Calculated properties

With r2SCAN, we obtain for the tantalum tungsten carbide Ta₃WC₂ in P3m1, No. 156 a lattice constant a of 3.101 Å, a lattice constant c of 9.710 Å, a density ρ of 15.42 g/cm3 and a mean NN distance of 2.169 Å.